Calculated properties

* amorphous phase of InGaZnO$_{4}$, reaction In-O + NH3 → In-NH2 + H-O of one molecule with one In-O bond, at one 2.13 Å bond picked as typical, with the attacked In bonded to 5 O, and the leaving O to 1 Ga, 2 Zn and 1 In at angles of 110°, 114° and 116° to the bond, with the molecule beside it, before it reacts: r2SCAN+rVV10 (remark: a learned potential made the glass; other bonds change too) interatomic distance from the attacked In center to the leaving-group O 2.15 Å, distance of the molecule's nitrogen atom from the attacked indium atom 3.83 Å, distance between the N of the molecule and the transferred H 1.03 Å, leaving O–transferred H separation 4.76 Å
* RhF$_{6}$* → RhF$_{5}$* + F* on Si-terminated RhSi(011) (MnP type, b < a < c) with 12.6 H nm⁻² preadsorbed, simulation cell of 1.58 nm² in the surface plane: RPBE//rev-vdW-DF2 (remark: it may split as it lands) reaction barrier measured from the adsorbed reactant 0.10 eV
* the reaction BH2OC(CH3)(CHC(CH3)(O))* → BHOC(CH3)(CHC(CH3)(O))* + H* on Mo(111): r2SCAN+rVV10//rev-vdW-DF2 (remark: the same calculation in rev-vdW-DF2 missed its lab check; a lower, chelated state may have been missed; the top lies below the separated reactants or products) reaction barrier measured from the adsorbed reactant -0.01 eV
* gaseous PdF(acac)⁺, doublet, cation of: (acetylacetonato)fluoropalladium: PBE0-D3(BJ)//ωB97X-D3(BJ) electronic energy difference E(quartet) − E(doublet) 0.47 eV
* Cl-covered ZrN(100) at a coverage of 4.8 Cl atoms/nm², starting from the clean surface, lateral cell area of 0.84 nm²: r2SCAN+rVV10 (remark: from a provisional projection) arithmetic mean of the Cl-Zr ICOHP over added Cl atoms bonded to 1 Zr -5.27 eV, avg. Cl-Zr bond order from ICOBI, added Cl on 1 Zr 0.92
* (10$\bar{1}$0) face of beta-Si$_{3}$N$_{4}$ bearing 4.5 NH$_{2}$ and 4.5 NH species per square nanometre, C atom (bonded to 3 H and In; C-In 2.19 Å) of intact adsorbed InMe3, adsorbate coverage of 0.76 per nm²: r2SCAN+rVV10 length of the C–H bond 1.09 Å, vertical distance above the highest heavy atom of the adsorbate-free surface 3.3 Å
* gaseous WMe6, name: hexamethyltungsten: binary-encounter-Bethe (BEB) theory on G0W0 levels//ωB97X-D3(BJ) (remark: not checked against measurements) total electron-impact ionization cross section Q$_{ion}$(10 eV) 0.304 Å², total electron-impact ionization cross section Q$_{ion}$(12 eV) 1.50 Å², total electron-impact ionization cross section Q$_{ion}$(15 eV) 4.77 Å², total electron-impact ionization cross section Q$_{ion}$(20 eV) 11.3 Å², total electron-impact ionization cross section Q$_{ion}$(30 eV) 20.0 Å², total electron-impact ionization cross section Q$_{ion}$(50 eV) 26.2 Å²
* SiO$_{2}$ on the (001) surface of Si$_{0.75}$Ge$_{0.25}$ constrained in plane to the silicon lattice, interstitial H (charge +1; 4.8 Å into the amorphous SiO2 from the interface; nearest its centre are H at 0.0 Å, O at 1.0 Å and O at 1.4 Å) in a stack: PBEsol on HSE06 geometries (remark: atoms' shifts narrowly missed their lab check; one small model of the interface; the alloy is an ordered stand-in) initial-state O 1s BE with the defect minus that without it, for one atom 3.3 Å from the defect center 1.06 eV, defect-induced O 1s BE shift without final-state effects (mean of 3 atoms 3.4 Å from the defect center) 0.93 eV
* amorphous In-Ga-Zn oxide (In:Ga:Zn = 1:1:2), O atom (bonded to 1 In, 1 Ga and 2 Zn; to 1 In and 3 Zn without the defect; 2.39 Å from the defect) at an O vacancy (charge 0; the missing O was bonded to 2 In and 1 Ga; nearest metals Ga at 1.5 Å, In at 1.7 Å, In at 2.2 Å, Ga at 3.3 Å and Ga at 3.5 Å): LAK on r2SCAN geometries (remark: such values missed their lab check; a learned potential made the glass) NQCC C_Q for ¹⁷O -3.65 MHz
* amorphous oxide of In and Zn in the atomic ratio 1:2, O atom (bonded to 2 In and 2 Zn; 3.40 Å from the defect) at interstitial H (charge -1; as a hydroxyl; nearest metals In at 2.4 Å, Zn at 2.5 Å, Zn at 2.5 Å, In at 2.6 Å and Zn at 3.4 Å): r2SCAN (remark: such values missed their lab check; a learned potential made the glass; it may ionize in a larger cell; metals trap two of the electrons, and in HSE06 such forms are almost never as stable as charge +1) NQCC C_Q for ¹⁷O 2.33 MHz, asymmetry η$_{Q}$ of the quadrupole coupling tensor 0.18
* single interstitial Ru atom in a-La$_{2}$Hf$_{2}$O$_{7}$, charge state 0, averaged over the lowest-energy site in each cell: r2SCAN (remark: this method missed its lab check; a learned potential made the glass) separation of the ruthenium atom from its closest neighbor 2.11 Å
* layered hexagonal phase of ZnO with lanthanum on 4.17% of the cation sites and a compensating cation-vacancy concentration of 2.08% of those sites, constrained to stay flat, unstressed, disorder represented by a single Zn$_{45}$La$_{2}$O$_{48}$ quasirandom cell: HSE06 on r2SCAN+rVV10 geometries (remark: not checked against measurements) energy above the wurtzite phase 138.4 meV per formula unit
* hydroxylated α-Al2O3(0001), with 15.3 bridging OH per nm², reaction O-H* + AlMe2Cl → O-AlMe2* + HCl (first ligand exchange), 1.37 nm² cell: r2SCAN+rVV10 (remark: the saddle may be that of another motion; charges from the smooth valence density) Bader atomic charge on the reacting H centre at the saddle point 0.35 e, Bader atomic charge on the reacting Al centre at the saddle point 2.37 e, Bader atomic charge on the reacting Cl centre at the saddle point -0.35 e
* DMAS precursor on a clean GaP(110) surface, associative (non-dissociative) adsorption at 0.80 nm⁻²: ωB97M-V//r2SCAN+rVV10 (remark: the same calculation in r2SCAN+rVV10 missed its lab check) binding energy to the surface (negative if bound) -1.12 eV
* Hf(N(CH$_{3}$)$_{2}$)4 + SiHCl$_{3}$ → Hf(N(CH$_{3}$)$_{2}$)3(SiCl$_{3}$) + HN(CH$_{3}$)$_{2}$ (silylation, gas phase): ωB97X-D3(BJ) ΔS$_{rxn}$ at 298 K and 1 bar -14.3 J/(mol K), zero-point vibrational energy contribution to the heat of reaction 13.1 kJ mol⁻¹
* α-cristobalite SiO2(101) with 4.9 single silanols per nm², band of the Si-O stretch of O bonded to Si and Y (the lower in wavenumber of 2 such; one mode per cell) at the reacting site before the step Y-O-H* + HfCl4 → Y-O-HfCl3* + HCl (earlier: YCp3 binds at O-H and loses Cp as CpH, then H2O replaces the grafted group's Cp with OH, releasing CpH (twice)), 1.6 nm² cell: rev-vdW-DF2 (remark: not checked against measurements; one OH had gained or lost an atom beforehand, which the equation doesn't show) IR band intensity per simulation cell (electric field along the surface normal) 22 km/mol
* atomic Cl adsorbed on Co/Si-terminated CoSi(100) precovered with 1.3 iPr-amd per nm², 1.56 nm² cell, iPr-amd: N,N'-diisopropylacetamidinate: r2SCAN+rVV10//rev-vdW-DF2 (remark: the same calculation in rev-vdW-DF2 missed its lab check on clean surfaces; the slab's lower magnetic state isn't used; the clean surface's cell may differ in width) ΔΔE_ads vs. clean surface (positive = weaker binding) -0.11 eV
* ZrSi2 (Cmcm), free-standing 0.83 nm diameter [100] nanowire, 12 atoms per repeat, as Zr4Si8: RPBE on rescaled r2SCAN geometries (remark: not checked against measurements; partly reconstructed from the ideal cut) per-atom excess energy E$_{exc}$ vs. bulk (0 K) 0.794 eV per atom, excess energy per unit nominal surface area at 0 K 1.56 J m-2
* gas-phase ligand exchange Rh(acac)(cod) + AlCl3 → Rh(cod)Cl + Al(acac)Cl2, acac: acetylacetonate, cod: 1,5-cyclooctadiene: transition-state theory with Eckart tunneling on PBE0-D3(BJ)//ωB97X-D3(BJ) (remark: not checked against measurements; a lower saddle may exist; a far lower saddle may exist; overstated, as the saddle lies below the reactants) log₁₀[k$_{∞}$(100 °C)/(cm³ molec⁻¹ s⁻¹)] -10.7, log₁₀[k$_{∞}$(200 °C)/(cm³ molec⁻¹ s⁻¹)] -11.7, log₁₀[k$_{∞}$(300 °C)/(cm³ molec⁻¹ s⁻¹)] -12.4, log₁₀[k$_{∞}$(400 °C)/(cm³ molec⁻¹ s⁻¹)] -12.9
* Al–N bond-breaking reaction with two HF in aqueous etching of AlN, modeled by the Al(OH)$_{2}$(H$_{2}$O)-NHAl(OH)$_{2}$(H$_{2}$O) cluster, explicit solvation by 3 extra waters, 1 molar etchant in preassociated form, bond from metal to entering group formed first: ωB97M-V/SMD//B3LYP-D4 (remark: this method missed its lab check; includes the metal's uptake of water; the metal may hold too few waters; forms with a further bridge, which can be much lower, were left out) electronic energy of the reactant complex relative to the isolated reactants -133.5 kJ mol⁻¹, TS1 electronic energy relative to the free reactants (Al-F bond forms) -112.2 kJ mol⁻¹, ΔE$_{elec}$(separated reactants → IM1, bond unbroken, new metal-bound group other than H2O) -177.6 kJ mol⁻¹, relative electronic energy of TS2 (Al–F bond forming, separated reactants = 0) -147.6 kJ mol⁻¹, electronic energy of the post-reactive complex measured from the reactants at infinite separation -236.2 kJ mol⁻¹
* pristine (2×2) adatom–rest-atom Si(111) slab after HF adsorption at 2.0 per nm², lateral cell area of 1.53 nm²: HSE06//r2SCAN+rVV10 (remark: a rebuilt layer, which a real surface needn't reach; r2SCAN+rVV10 missed its lab check on level shifts) valence band maximum of the slab's upper half relative to vacuum -5.69 eV, CBM of the slab's upper half vs. vacuum -4.08 eV
* dissociation of adsorbed RuOF$_{4}$ into adsorbed RuOF$_{3}$ and F on Zn-precovered Ru(0001) (15.7 Zn atoms per nm²), simulation cell of 1.02 nm² in the surface plane: RPBE//rev-vdW-DF2 (remark: the barrier may be far too high, as the path may not begin at the reactant's lowest pose; it binds differently on the clean surface) transition-state destabilisation relative to the clean surface, both energies referenced to the gas (positive = less stable) 2.15 eV
* Ta2C (P-3m1), La migration by the vacancy mechanism, on Ta's site, paired with a vacancy of Ta: optB86b-vdW on r2SCAN geometries (remark: the same calculation in r2SCAN missed its lab check) activation energy of diffusion at a fixed vacancy concentration 2.01 eV
* amorphous In-Ga-Zn oxide (In:Ga:Zn = 1:4:1), O atom (neighbours Ga at 1.86 Å (which has 4 O), In at 2.05 Å (5 O), In at 2.16 Å (5 O)), defect-free, quenched sample 7: r2SCAN ΔSCF (remark: not checked against measurements; a learned potential made the glass) oxygen 1s core-level binding energy minus its mean value in the film without defects 0.03 eV
* clean m-HfO$_{2}$($\bar{1}$11), surface O atom (bonded to H and 2 Hf; 0.1 Å above the adsorbate-free surface's top heavy atom) beside reacted benzotriazole (split into C6H4N3 (on Hf) and H (on O)), adsorbate coverage of 0.76 per nm²: r2SCAN ΔSCF on r2SCAN+rVV10 geometries (remark: its lab check passed, but had no case like this; other products may be lower) E$_{B}$(O 1s) (adsorbate-free surface E$_{vac}$ = 0, calibrated to one experimental line) 536.99 eV, O 1s core-level shift with respect to the substrate line 1.50 eV, ΔBE_initial(O 1s) vs. substrate peak 0.32 eV, final-state (screening) contribution to the O 1s binding energy shift from the substrate line 1.18 eV
* single interstitial Zn atom in a-HfO$_{2}$, total charge +2, sample mean over the set of cells: DD-PBE0 on r2SCAN geometries (remark: not checked against measurements; a learned potential made the glass) E$_{m}$ (10 Å, from lowest-energy site) 2.64 eV
* amorphous oxide of Ga and Zn in the atomic ratio 1:1, O atom (bonded to 1 Ga and 2 Zn; 3.83 Å from the defect) at interstitial H (charge +1; as a hydroxyl; nearest metals Zn at 2.5 Å, Ga at 2.5 Å, Zn at 2.5 Å, Zn at 2.6 Å and Ga at 2.8 Å): r2SCAN (remark: not checked against measurements; a learned potential made the glass; includes a lasting rearrangement of the glass; without the cell's charged background, about 0.2 eV higher per unit of positive charge; with the core hole its sign may differ) O 1s XPS binding energy shift (initial-state approximation) referenced to the mean of all O sites in the defect-free film -0.14 eV, initial-state O 1s core-level binding energy shift relative to the same atom in the defect-free structure -0.07 eV
* Si–Ge bond cleavage in Si(OH)$_{2}$F-GeH$_{3}$ (a cluster model of SiGe) by OH⁻ in aqueous solution, explicit solvation by 3 further H2O, 1 mol dm⁻³ etchant, by an associative mechanism: LC-ωPBE-D3(BJ)/SMD//B3LYP-D4 (remark: this method missed its lab check; ωB97M-V's barriers for Ge and SiGe are far above those from measured etch rates) maximum Gibbs energy rise from the reactants or any minimum to a later transition state at 25 °C 52.9 kJ mol⁻¹, decadic logarithm of the Eyring–Polanyi rate per bond in s⁻¹ at 25 °C with etchant at 1 mol dm⁻³ 3.5
* V_O near an interface of the Al-doped HfO$_{2}$/SiO$_{2}$/Si(001) stack, 0.8 Å into the amorphous SiO2 from interface 2, the first interface of SiO2 with HfO2, total charge 0, reaction: Si-Si + HF → Si-F + H-Si: r2SCAN+rVV10 + transition-state theory with a kT/h prefactor (remark: one path at one site in one model; may include a change elsewhere in the stack; not checked against measurements) log10 of the ZPE-corrected forward rate constant in s⁻¹ at 125 °C 3.5, log10 of the ZPE-corrected forward rate constant in s⁻¹ at 400 °C 7.6, base-10 logarithm of the reverse rate constant (s⁻¹) including zero-point energy at 125 °C -15.7, base-10 logarithm of the reverse rate constant (s⁻¹) including zero-point energy at 400 °C -3.8
* gaseous Cu(MeCp)2, name: bis(methylcyclopentadienyl)copper: ωB97M-V//ωB97X-D3(BJ) ΔE$_{relax}$ (anion, neutral geometry → anion geometry) -0.34 eV
* gaseous Zr(MeCp)2Me(OMe), name: methoxo(methyl)bis(methylcyclopentadienyl)zirconium: G0W0@ωB97X-D3(BJ)//ωB97X-D3(BJ) (remark: not checked against measurements) ionization energy of occupied level 7, counted from the highest, degenerate levels grouped 12.3 eV, ionization energy of occupied level 8, counted from the highest, degenerate levels grouped 12.5 eV, ionization energy of occupied level 9, counted from the highest, degenerate levels grouped 12.7 eV, ionization energy of occupied level 10, counted from the highest, degenerate levels grouped 13.3 eV, ionization energy of occupied level 11, counted from the highest, degenerate levels grouped 13.6 eV, ionization energy of occupied level 12, counted from the highest, degenerate levels grouped 14.3 eV
* Cl/Ge(110), neutral As atom on Ge's site, 1.36 nm² slab cell: rev-vdW-DF2//r2SCAN+rVV10 (remark: r2SCAN+rVV10 missed its lab check; includes the strain of a crowded layer) surface segregation energy from the 6th atomic layer, negative if favorable -0.15 eV, subsurface segregation energy from layer 6 to layer 2, negative if favored -0.16 eV, fourth-layer segregation energy, referenced to the sixth layer, negative if favourable -0.07 eV, surface segregation energy, layer 6 to layer 1, with the Cl on the top-layer site desorbed as ½ Cl$_{2}$ (negative if favorable) -0.06 eV